DFT results

Task: estimate the HSE06 result for a substitutional Ti impurity at the Zr site (TiZr) (site 1 of 2) in monoclinic HfZr4C5 (space group C2/m, #12) (1 out of 12).
Answer: density of states within about 0.4 eV of the Fermi energy 0.107 states/eV per atom

Task: estimate the HSE12s result for a (100) slab of CaVO3 (approximately 8 Å thick, with Se on the outermost O sites).
Answer: largest on-site spin moment 1.552 μB

Task: estimate the LDA result for a neutral Si-on-C antisite defect (SiC) in monoclinic Sc2Cr2CSi2 (space group C2/m, #12) (28-atom simulation cell).
Answer: density of states within about 0.4 eV of the Fermi energy 0.467 states/eV per atom

Q: What does vdW-DF3-opt2 give for a (110) slab of MgSc3In2 (approximately 8 Å thick, with Tl on the outermost In sites)?
A: The density of states within about 0.2 eV of the Fermi energy is 1.377 states/eV per atom.

Task: estimate the HSE06 result for a (11-20) slab of trigonal TiNiAl2 (space group P3m1, #156) (5.6 Å slab) (remark: doubtful: it includes the strain energy of another functional's geometry).
Answer: surface energy γ 1.5 J m⁻²

Q: What does PBEsol give for a (1 0 0) slab of tetragonal Heusler FeRh2Sn (4.1 Å slab)?
A: The work function Φ is 4.7 eV.

Q: What does GW (G0W0@r²SCAN) give for a (0 1 0) slab of monoclinic Ba2GeNAs (space group P2_1/m, #11) (4.2 Å slab)?
A: The calculated E_gap is 2.1 eV.

Task: estimate the MS2 result for hP12-tungsten diboride (space group P6_3/mmc, #194).
Answer: density of states within about 0.4 eV of the Fermi energy 0.268 states/eV per atom

Q: What does PBEsol give for a (1 0 0) slab of beta-platinum dioxide (space group Pnnm, #58) (8.9 Å slab)?
A: The surface energy γ is 1.7 J m⁻².

Q: What does RS-DDH give for monoclinic Li2MnBr5 (space group Cm, #8) (remark: doubtful)?
A: The calculated max. energy gap near E_F is 2.281 eV.

Task: estimate the HSE06 result for a neutral S vacancy (VS) (next to 2 Cd, 1 Hg and 1 Mg) in monoclinic Mg2Cd3HgS6 (space group Cm, #8) (relative to the pure elements, supercell of 36 atoms).
Answer: defect formation enthalpy ΔH_f 2.5 eV

Q: What does LDA give for a substitutional Sb impurity at the Te site (SbTe) (site 4 of 4) in rhombohedral HgZn3Te4 (space group R3m, #160) (1 out of 16) (remark: doubtful: it includes the strain energy of another functional's geometry)?
A: The substitution energy E_sub is 1.2 eV.